At the r2SCAN+rVV10 on rescaled rev-vdW-DF2 geometries level, Sc in place of one Si atom 4.6 Å below the Si/Ti-terminated C54-TiSi2(131) surface (axes a < b < c) (remark: the same calculation in rev-vdW-DF2 missed its lab check on pure metals) shows a substitution energy (Sc taken from solid Sc, Si returned to solid Si) of 1.06 eV.